Calculated properties

substitutional tin (Sn_In) with additional hydrogen near the a-HfO2/a-In3GaZn2O8 heterointerface, 6.6 Å into the amorphous In3GaZn2O8 from interface 1 by r²SCAN (remark: one site in one model; this method missed its lab check) => O-H bond length (charge state +2) 0.971 Å, harmonic O-H stretch wavenumber (charge state +2) 3652 cm-1, anharmonic O-H stretch wavenumber (charge state +2) 3461 cm-1, harmonic O-D stretch wavenumber (charge state +2) 2658 cm-1, anharmonic O-D stretch wavenumber (charge state +2) 2557 cm-1
substitutional tungsten (W_Ga) with additional hydrogen near the a-Al2O3/a-InGaZnO4 heterointerface, 0.5 Å into the amorphous InGaZnO4 from interface 1 by r²SCAN (remark: one site in one model; the passivant doesn't stay bonded at the defect; this method missed its lab check) => O-H bond length (charge state +4) 0.977 Å, harmonic O-H stretch wavenumber (charge state +4) 3554 cm-1, anharmonic O-H stretch wavenumber (charge state +4) 3347 cm-1, harmonic O-D stretch wavenumber (charge state +4) 2588 cm-1, anharmonic O-D stretch wavenumber (charge state +4) 2478 cm-1
substitutional aluminum (Al_Zn) with additional hydrogen near the a-Al2O3/a-InGaZn4O7 heterointerface, 6.7 Å into the amorphous InGaZn4O7 from interface 1 by r²SCAN (remark: one site in one model; this method missed its lab check) => O-H bond length (charge state +2) 0.992 Å, harmonic O-H stretch wavenumber (charge state +2) 3171 cm-1, anharmonic O-H stretch wavenumber (charge state +2) 2803 cm-1, harmonic O-D stretch wavenumber (charge state +2) 2308 cm-1, anharmonic O-D stretch wavenumber (charge state +2) 2118 cm-1
SiO2/Si0.75Ge0.25(001) strained to Si, Si dangling bond (backed by two Si and one Ge, a model of the Pb1 centre) with added OH near the interface, 1.0 Å into the Si0.75Ge0.25 from interface 1 by r²SCAN (remark: one site in one model; this method missed its lab check) => O-H bond length (charge state 0) 0.967 Å, harmonic O-H stretch wavenumber (charge state 0) 3595 cm-1, anharmonic O-H stretch wavenumber (charge state 0) 3334 cm-1, harmonic O-D stretch wavenumber (charge state 0) 2617 cm-1, anharmonic O-D stretch wavenumber (charge state 0) 2479 cm-1
Al on In's site with added H near the interface of amorphous Al2O3 on bixbyite In2O3(001), 6.6 Å into the bixbyite In2O3 from interface 1 by r²SCAN (remark: one site in one model; this method missed its lab check) => O-H bond length (charge state +1) 0.984 Å, harmonic O-H stretch wavenumber (charge state +1) 3345 cm-1, anharmonic O-H stretch wavenumber (charge state +1) 3080 cm-1, harmonic O-D stretch wavenumber (charge state +1) 2435 cm-1, anharmonic O-D stretch wavenumber (charge state +1) 2294 cm-1
substitutional tin (Sn_Ga) with additional hydrogen near the a-SiO2/a-InGaZnO4 heterointerface, 6.3 Å into the amorphous InGaZnO4 from interface 1 by r²SCAN (remark: one site in one model; this method missed its lab check) => O-H bond length (charge state +2) 1.005 Å, harmonic O-H stretch wavenumber (charge state +2) 2948 cm-1, anharmonic O-H stretch wavenumber (charge state +2) 2507 cm-1, harmonic O-D stretch wavenumber (charge state +2) 2146 cm-1, anharmonic O-D stretch wavenumber (charge state +2) 1921 cm-1
H-decorated O dangling bond at an Al–O–Al site near the interface of monolayer MoS2 capped with amorphous Al2O3, 1.2 Å into the amorphous Al2O3 from interface 1 by r2SCAN+rVV10 (remark: one site in one model; this method missed its lab check) => O-H bond length (charge state 0) 1.020 Å, harmonic O-H stretch wavenumber (charge state 0) 2703 cm-1, harmonic O-D stretch wavenumber (charge state 0) 1968 cm-1, anharmonic O-D stretch wavenumber (charge state 0) 1694 cm-1
an O vacancy with added 2 H near the interface of amorphous HfO2 on amorphous InGa3Zn2O8, 2.5 Å into the amorphous InGa3Zn2O8 from interface 1 by r²SCAN (remark: one site in one model; the passivant doesn't stay bonded at the defect; this method missed its lab check) => O-H bond length (charge state +4) 0.980 Å, harmonic O-H stretch wavenumber (charge state +4) 3394 cm-1, anharmonic O-H stretch wavenumber (charge state +4) 3094 cm-1, harmonic O-D stretch wavenumber (charge state +4) 2471 cm-1, anharmonic O-D stretch wavenumber (charge state +4) 2314 cm-1
V_O with added H near the a-HfO2/a-In2O3 interface, 1.3 Å into the amorphous In2O3 from interface 1 by r²SCAN (remark: one site in one model; the passivant doesn't stay bonded at the defect; its depth differs with its charge; this method missed its lab check) => O-H bond length (charge state +3) 0.993 Å, harmonic O-H stretch wavenumber (charge state +3) 3134 cm-1, anharmonic O-H stretch wavenumber (charge state +3) 2738 cm-1, harmonic O-D stretch wavenumber (charge state +3) 2281 cm-1, anharmonic O-D stretch wavenumber (charge state +3) 2078 cm-1
substitutional tin (Sn_Ga) with additional hydrogen near the a-HfO2/a-InGaZnO4 heterointerface, 6.2 Å into the amorphous InGaZnO4 from interface 1 by r²SCAN (remark: one site in one model; this method missed its lab check) => O-H bond length (charge state +2) 0.970 Å, harmonic O-H stretch wavenumber (charge state +2) 3643 cm-1, anharmonic O-H stretch wavenumber (charge state +2) 3439 cm-1, harmonic O-D stretch wavenumber (charge state +2) 2652 cm-1, anharmonic O-D stretch wavenumber (charge state +2) 2544 cm-1
V_O with added H near the a-HfO2/a-InGaZn4O7 interface, 1.0 Å into the amorphous HfO2 from interface 1 by r²SCAN (remark: one site in one model; the passivant doesn't stay bonded at the defect; its depth differs with its charge; this method missed its lab check) => O-H bond length (charge state +3) 0.986 Å, harmonic O-H stretch wavenumber (charge state +3) 3308 cm-1, anharmonic O-H stretch wavenumber (charge state +3) 3011 cm-1, harmonic O-D stretch wavenumber (charge state +3) 2408 cm-1, anharmonic O-D stretch wavenumber (charge state +3) 2252 cm-1
an O dangling bond (backed by one Si) with added H near the interface of SiO2 on Si(001) (model 3), 5.4 Å into the amorphous SiO2 from interface 1 by r²SCAN (remark: one site in one model; this method missed its lab check) => O-H bond length (charge state 0) 0.963 Å, harmonic O-H stretch wavenumber (charge state 0) 3751 cm-1, anharmonic O-H stretch wavenumber (charge state 0) 3546 cm-1, harmonic O-D stretch wavenumber (charge state 0) 2731 cm-1, anharmonic O-D stretch wavenumber (charge state 0) 2622 cm-1
V_O with added H near the a-Al2O3/a-In3GaZn2O8 interface, 6.7 Å into the amorphous In3GaZn2O8 from interface 2 by r²SCAN (remark: one site in one model; the passivant doesn't stay bonded at the defect; this method missed its lab check) => O-H bond length (charge state +3) 1.006 Å, harmonic O-H stretch wavenumber (charge state +3) 2905 cm-1, anharmonic O-H stretch wavenumber (charge state +3) 2427 cm-1, harmonic O-D stretch wavenumber (charge state +3) 2115 cm-1, anharmonic O-D stretch wavenumber (charge state +3) 1873 cm-1
Ge dangling bond (backed by three Ge) with added OH near the interface of Al2O3 on Ge(001), 0.5 Å into the Ge from interface 2, the lower (001) face of Ge against Al2O3 by r²SCAN (remark: one site in one model; this method missed its lab check) => O-H bond length (charge state 0) 0.992 Å, harmonic O-H stretch wavenumber (charge state 0) 3167 cm-1, anharmonic O-H stretch wavenumber (charge state 0) 2788 cm-1, harmonic O-D stretch wavenumber (charge state 0) 2306 cm-1, anharmonic O-D stretch wavenumber (charge state 0) 2110 cm-1
O vacancy with added 2 H near the interface of HfO2 on Si(001), 0.3 Å into the amorphous HfO2 from interface 1, the upper (001) face of Si against HfO2 by r²SCAN (remark: one site in one model; the passivant doesn't stay bonded at the defect; its depth differs with its charge; this method missed its lab check) => O-H bond length (charge state +2) 0.970 Å, harmonic O-H stretch wavenumber (charge state +2) 3628 cm-1, anharmonic O-H stretch wavenumber (charge state +2) 3409 cm-1, harmonic O-D stretch wavenumber (charge state +2) 2641 cm-1, anharmonic O-D stretch wavenumber (charge state +2) 2525 cm-1